At the r2SCAN level, a neutral O interstitial in AgIn2 in Fm-3m (24-atom cell) shows a largest shift of a host atom of 0.596 Å.
At the r2SCAN+D3(BJ) level, a neutral Br self-interstitial (Br_{i}) in vanadium(II) bromide (VBr2) in P-3m1 (27 atoms/cell) (remark: not the ground state) shows a largest shift of a host atom of 0.974 Å.
At the r2SCAN level, a neutral Ba self-interstitial (Ba_{i}) in Ba2GaPt3 in Pmm2 (24 atoms/cell) shows a largest shift of a host atom of 0.904 Å.
At the r2SCAN level, neutral N in an interstitial position (N_{i}) in AuPt8 in I4/mmm (27 atoms/cell) shows a largest shift of a host atom of 0.187 Å.
At the r2SCAN level, a neutral Rb interstitial in Rb2LiCdF6 in Fm-3m (40-atom cell) shows a largest shift of a host atom of 0.649 Å.
At the r2SCAN+D3(BJ) level, neutral Cu in an interstitial position (Cu_{i}) in Br6Ga2Pb in R3 (36 atoms/cell) shows a largest shift of a host atom of 0.533 Å.
According to HSE06, a neutral Be self-interstitial (Be_{i}) in Be2CdSe5Zn2 in R3m (40 atoms/cell) has a largest shift of a host atom of 1.670 Å.
According to r2SCAN, a neutral O vacancy (6-fold site) in BaMgLa2O5 in Immm (45-atom cell) has a largest shift of a host atom of 0.061 Å.
According to r2SCAN, a neutral Y interstitial in LaYPS in R3m (52-atom cell) has a largest shift of a host atom of 0.498 Å.
At the HSE06 level, a neutral Mn self-interstitial (Mn_{i}) in BaMnO8S2 in R-3 (36 atoms/cell) shows a largest shift of a host atom of 1.235 Å.
At the r2SCAN level, a neutral N interstitial in VPdNi4 in F-43m (24-atom cell) shows a largest shift of a host atom of 0.458 Å.
At the HSE06 level, neutral Ar in an interstitial position (Ar_{i}) in Ca8Sb6Sr in R-3 (30 atoms/cell) shows a largest shift of a host atom of 0.067 Å.
According to r2SCAN, neutral H in an interstitial position (H_{i}) in HfO4Sn in P-421m (24 atoms/cell) has a largest shift of a host atom of 0.333 Å.
According to HSE06, a neutral Al interstitial in BaAl2S4 in P4/nbm (28-atom cell) has a largest shift of a host atom of 0.304 Å.
At the r2SCAN level, neutral H in an interstitial position (H_{i}) in Se2SnZn in Pmmn (32 atoms/cell) shows a largest shift of a host atom of 0.438 Å.
According to r2SCAN, a neutral Al self-interstitial (Al_{i}) in AlLi5S4 in P21/m (40 atoms/cell) has a largest shift of a host atom of 1.236 Å.
According to r2SCAN, neutral F in an interstitial position (F_{i}) in IO6PbSc in P312 (27 atoms/cell) has a largest shift of a host atom of 0.563 Å.
At the r2SCAN level, a neutral Ga self-interstitial (Ga_{i}) in Ga2LaSr in P-1 (32 atoms/cell) shows a largest shift of a host atom of 0.473 Å.
According to HSE06, a neutral Cu interstitial in CsBiO2 in C2/c (32-atom cell) has a largest shift of a host atom of 1.171 Å.
At the r2SCAN level, a neutral Y self-interstitial (Y_{i}) in In2N8Sc3Y3 in Pm (32 atoms/cell) shows a largest shift of a host atom of 0.570 Å.
According to r2SCAN, a neutral O self-interstitial (O_{i}) in OZr2 in P-31m (27 atoms/cell) has a largest shift of a host atom of 0.054 Å.
According to r2SCAN, neutral Ge on the Bi site (Ge_{Bi}) (5-fold site) in Ba2Bi5Ge in I4mm (32 atoms/cell) (remark: doubtful: the cells may differ in a second way, such as a distortion that only some of them made, so their differences needn't come from the stated change) has a largest shift of a host atom of 0.369 Å.
At the r2SCAN level, a neutral O interstitial in Cd3ZnS4 in Amm2 (32-atom cell) shows a largest shift of a host atom of 0.549 Å.
At the r2SCAN level, neutral N in an interstitial position (N_{i}) in Al5CoNiRu3 in P4mm (40 atoms/cell) shows a largest shift of a host atom of 0.282 Å.
At the r2SCAN level, a neutral Ni self-interstitial (Ni_{i}) in Ge2NiSr in P2/m (32 atoms/cell) shows a largest shift of a host atom of 0.453 Å.
According to r2SCAN, neutral N in an interstitial position (N_{i}) in Cu5Mg in R32 (24 atoms/cell) has a largest shift of a host atom of 0.198 Å.
At the r2SCAN level, a neutral Ca self-interstitial (Ca_{i}) in CaSi3Zn4 in P4/mmm (32 atoms/cell) shows a largest shift of a host atom of 0.175 Å.
According to r2SCAN, neutral Ne in an interstitial position (Ne_{i}) in Ag2AuIn in P4/mmm (32 atoms/cell) has a largest shift of a host atom of 1.020 Å.
According to r2SCAN, a neutral S-site vacancy (V_{S}) (3-fold site) in Cu2S4Tl2Zr in C2/m (27 atoms/cell) has a largest shift of a host atom of 0.518 Å.
At the r2SCAN level, a neutral Sn self-interstitial (Sn_{i}) in NiPd3Sn6 in P21/c (40 atoms/cell) shows a largest shift of a host atom of 2.293 Å.
At the r2SCAN level, a neutral Zn self-interstitial (Zn_{i}) in MgS2Se2Zn3 in R3m (32 atoms/cell) shows a largest shift of a host atom of 0.321 Å.
According to PBEsol, a neutral B-site vacancy (V_{B}) in B2PuRe in Pnma (32 atoms/cell) has a largest shift of a host atom of 0.212 Å.